formula; space group; case; theory; remark; result
FeSbO2F2 (3 0 1) surface; C2/c; FeSbO2F2-terminated, with FeSbO2F2 beneath, from the bulk band edges; r2SCAN+U; -; ionisation energy 7.1 eV
Ga2MgGeN4; I-42m; Ge-site Al; HSE06; further charges may be stable; "(0/-) acceptor level above the valence band 0.54 eV; (0/-) acceptor level below the conduction band 2.88 eV"
Cu2Ag2O3 (1 1 2) surface; I4_1/amd; terminated by half a plane of AgCuO2, with AgCuO beneath; r2SCAN; -; "shift of the outer Cu atoms toward the vacuum, relative to the slab midplane -0.29 Å; shift of the outer Ag atoms toward the vacuum, relative to the slab midplane -0.08 Å"
ordered Sc0.5Al0.5N; Pmc2_1; N self-interstitial; r2SCAN with HSE06 band edges; -; "(2+/+) double donor level above the valence band 0.66 eV; (2+/+) double donor level below the conduction band 3.57 eV; (+/0) donor level above the valence band 1.08 eV; (+/0) donor level below the conduction band 3.14 eV; (0/-) acceptor level above the valence band 1.79 eV; (0/-) acceptor level below the conduction band 2.44 eV"
hexagonal zirconium monoxide (10-11) surface; -; O-terminated, with Zr beneath; r2SCAN; -; work function Φ 3.1 eV
Hf2Y2N3 (1 0 0) surface; C2/m; terminated by half a plane of N, with Y beneath; r2SCAN; -; shift of the outer N atoms toward the vacuum, relative to the slab midplane -0.35 Å
zirconium triselenide (ZrSe3); P2_1/m; Se-site Sb, site 2e at 0.61 0.25 0.83; HSE06; -; "(0/-) acceptor level above the valence band 0.71 eV; (0/-) acceptor level below the conduction band 0.33 eV"
scheelite-type calcium tungstate; -; Ca-site La; r2SCAN with HSE06 band edges; further charges may be stable; "unpaired electron number in the q = +1 state 0.00; unpaired electron number in the q = 0 state 1"